Computed values

Mg2Cd (Cmcm), Pb substitutional on Mg (next to 6 Cd and 6 Mg), 1 in 24; PBE (remark: doubtful); density of states within about 0.4 eV of the Fermi energy 0.333 states/eV per atom
α-ZrSi; r2SCAN; density of states within about 0.4 eV of the Fermi energy 0.287 states/eV per atom
TiSiO4 (C2), under +0.5% of biaxial strain in the (110) plane ({100} on the underlying cubic axes); PBE; computed widest band gap in the vicinity of the Fermi level 3.964 eV; computed energy separation between the highest filled and lowest empty states 3.964 eV
CoNi2Al3 (P-3m1), (10-10) surface, 14.0 Å film; PBEsol; vacuum work function 4.48 eV
Ni (Fm-3m), (001) surface, 3.5 Å film; vdW-DF-cx (remark: doubtful: it includes the strain energy of another functional's geometry); specific surface energy 2.67 J/m^2 [experiment: Ni (Fm-3m): mean surface energy 1.9 J/m²]
zinc-blende GaN (F-43m), (110) surface, 6.4 Å film; MACE-MPA-0 (machine-learned potential); specific surface energy 1.52 J/m^2
Y2Ni2BiSb(11-20) (R3m), 9.1 Å film; r2SCAN; computed band-gap energy 0.18 eV
ordered Na0.5Li0.5YSe2(010) (C2/m), 10.1 Å film; HSE06@PBE; computed band-gap energy 2.46 eV
W2GeSi3 (Amm2), neutral Ge vacancy, 36-atom cell; PBE; density of states within about 0.4 eV of the Fermi energy 0.289 states/eV per atom
rock-salt HfC(110) (Fm-3m), 9.7 Å film; LDA; computed band-gap energy 0.00 eV
ZrGeTe4(110) (Cmc2_1), 3.9 Å film; PBE; specific surface energy 0.31 J/m^2
PaSb2 (P4/nmm); r2SCAN; cell length a 4.331 Å; unit cell dimension c 8.766 Å; ρ 9.586 g cm⁻³; average distance from each atom to its closest neighbor 3.127 Å; shortest nearest-neighbor distance 3.062 Å [experiment: a = 4.277, c = 8.786 Å (ZrSiS type)]
hexagonal Ta2N (P-31m), neutral H interstitial defect, 27-atom cell, Ta-rich; PBEsol; formation enthalpy 0.08 eV
In2O3(100) (C2/m), 5.8 Å film; r2SCAN; specific surface energy 0.92 J/m^2
ScInN2 (P4/mmm), (110) surface, 9.1 Å film; WC (remark: doubtful: the gap is so narrow that the bands may be crossed or inverted); computed direct band gap 0.509 eV
rock-salt AgCl (Fm-3m); r2SCAN; E_f -0.64 eV per atom [experiment: formation enthalpy -127 kJ/mol (cubic, 298 K)]
In2PBr (Pmn21), (100) surface, 8.3 Å film; HSE06@PBE; computed direct band gap 1.423 eV
NiS2O8 (R3), Cl substitutional on O (site 4 of 8), 1 in 24; r2SCAN (remark: doubtful: it includes the strain energy of another functional's geometry); substitution energy E_sub 0.15 eV
ordered W0.25Mo0.75Te2 (P-6m2), neutral antisite Mo on the Te sublattice (site 4 of 4), 36-atom cell, from the pure elements; LDA (remark: doubtful: it includes the strain energy of another functional's geometry); formation enthalpy 4.41 eV
FePd (R-3m); PBE; volume per atom 13.9 A^3/atom
VPtNi (Imm2); PBE; cell length a 2.687 Å; unit-cell edge length b 3.654 Å; unit cell dimension c 8.022 Å; ρ 12.85 g cm⁻³; average distance from each atom to its closest neighbor 2.604 Å; shortest nearest-neighbor distance 2.592 Å
Sc2S3 (Fddd), Pb substitutional on Sc (site 2 of 2), 1 in 16; HSEsol (remark: doubtful); M_tot per cell 0.000 μB; maximum spin magnetic moment on a single atom 0.000 μB
TiMoN (I4_1md); r2SCAN; cell length a 4.234 Å; unit cell dimension c 8.037 Å; ρ 7.275 g cm⁻³; average distance from each atom to its closest neighbor 2.069 Å; shortest nearest-neighbor distance 2.060 Å
InScO3 (R3c), (11-20) surface, 5.5 Å film; HSE06; ionization energy 7.43 eV